titanium diphosphide (I4/mcm) was studied in DFT-PBEsol, where its heat of formation equals -0.88 eV atom⁻¹.

Within DFT-r2SCAN, CaMgSi (Pnma) is found to have a net magnetization of 0.00 Bohr magnetons per atom.

Within DFT-r2SCAN, As6Hf5ScSe12 (0001) (P31m) is found to have a surface formation energy of 0.06 J m-2.

H|Si2Ge1|H at +2% strain with 12×10¹² electrons per cm² was studied in DFT-r2SCAN, where its Stark-effect gap shift ΔE_g equals -95 meV and its capacitance-equivalent oxide thickness equals 1.71 nm.

Within r2SCAN+rVV10, Bi2PtRb4 (C2/m) is found to have a density of 5.83 g/cm^3, a decomposition energy (negative if stable) of 36 meV/atom and a crystal binding energy relative to isolated atoms of 2.48 eV atom⁻¹.

Within DFT-r2SCAN, H4MgSr (Cmc2_1) is found to have a volume of 12.4 Å³/atom.

Within r2SCAN+rVV10, the (10-11) surface of La2YRh2 (R-3) is found to have a work function Φ of 2.93 eV.

Within our DFT code (PBEsol), ZrO2: monoclinic ZrO2 with 3 C and 1 H added, and 2 O removed, in charge state +1, structure ff0d18 is found to have an energy difference ΔE with respect to the starting configuration of -0.13 eV.

Gd5Pt3 (P63/mcm) was studied in DFT-r2SCAN, where its density equals 11.45 g/cm^3, its decomposition energy (negative if stable) equals 38 meV/atom, its crystal binding energy relative to isolated atoms equals 5.62 eV atom⁻¹ and its Fermi-level density of states equals 0.79 per eV per atom.

Within DFT-HSE06, BaGaSnH (P3m1) is found to have a calculated smallest valence-to-conduction band separation at the same k-point of 0.90 eV.

Within learned potential, on a structure that it relaxed and DFT didn't, RhSnTe2 (0001) (R-3m) is found to have an adsorption energy of atomic carbon with the structure optimized and evaluated by a machine-learning potential of 3.68 eV, a CH3 adsorption energy from relaxation with a machine-learned potential of 0.85 eV and an adsorption energy difference E_ads(C) − E_ads(CH3) from MLIP relaxations of 2.83 eV.

ArAs4HgO6 (P6/mmm) was studied in vdW-DF3-opt2, where its heat of formation equals -0.93 eV atom⁻¹.

GaIn3PAs3 on −1%-strained Ga2AsSb (cation first) was studied in VASP (LAK) (remark: positive if it keeps its carrier in the second material), where its valence band offset equals 0.505 eV and its CBM offset equals -0.0687 eV.

Within DFT-PBE, NbPt2 (Immm) is found to have a heat of formation of -0.72 eV atom⁻¹.

Mg2GaB3 (P-3m1) was studied in DFT-r2SCAN, where its density equals 3.58 g/cm^3, its decomposition energy (negative if stable) equals 27 meV/atom, its crystal binding energy relative to isolated atoms equals 4.28 eV atom⁻¹ and its Fermi-level density of states equals 0.18 per eV per atom.

NbO2F (Amm2) was studied in r2SCAN+D4, where its heat of formation equals -2.99 eV atom⁻¹.

CCl2LiTh2 (P-3m1) was studied in DFT-r2SCAN, where its net magnetization equals 0.00 Bohr magnetons per atom.

AsSZr (Immm) was studied in DFT-r2SCAN, where its net magnetization equals 0.00 Bohr magnetons per atom.

Within DFT-r2SCAN, YTi6Rh3 (Cmcm) is found to have a net magnetization of 0.00 Bohr magnetons per atom.

CrO5Ti (Cmc2_1) was studied in r2SCAN+rVV10, where its net magnetization equals 0.00 Bohr magnetons per atom.

LaN2Th (105) (I4_1/amd) was studied in DFT-r2SCAN, where its surface formation energy equals 1.15 J m-2.

1T-PtSe2 (P-3m1) was studied in r2SCAN+rVV10, where its calculated energy gap equals 0.00 eV. Experimentally, PtSe2 (1T, P-3m1) has a band gap of 0.62 eV (film, bilayer, scanning tunneling spectroscopy).

jadeite-type AlGe2NaO6 was studied in DFT-r2SCAN, where its calculated smallest valence-to-conduction band separation at the same k-point equals 4.48 eV.

Within HSE06+D3, ZrSn5S12 (P2/m) is found to have a heat of formation of -0.70 eV atom⁻¹.